DFT results

formula  space group  theory  remark  theoretical band gap [eV]  observed
monoclinic CdSn2O5  C2/c  G0W0 with spin-orbit coupling  -  2.7  -
hexagonal thallium(I) orthovanadate  P6_3  HSE  -  3.3  -
orthorhombic Ba3SnS  Pnma  HSE  -  1.0  -
Ti4TeO11  P-1  HSE  -  3.9  -
Zn2In2RhVO9  C2221  HSE  -  2.6  -
tetragonal Be4BC  P4/mmm  r²SCAN  -  0.0  -
SiC  Pnnm  GW (G0W0@r2SCAN)  -  3.6  SiC (phase not stated): band gap = 2.3 eV (298 K, one of two polymorphs)
monoclinic LiErMgWN4  Pc  HSE  4f levels left out  3.7  -
CsTaO3  C2/m  HSE  -  5.0  -
monoclinic antimony(V) selenide  P2_1  HSE  -  0.8  -
W7Te6S8  P-6  HSE06+D3  -  1.3  -
monoclinic Cu4Mg2HfTiO8  C2  HSE  -  3.0  -
rhombohedral Sn3IrF3  R3m  r2SCAN+rVV10  -  1.4  -
rhombohedral PtSnS  R3  HSE  -  0.5  -
BiAlTe  Pnma  optB88-vdW  -  1.0  -
tetragonal SrSe3  P-4  HSE  -  2.0  -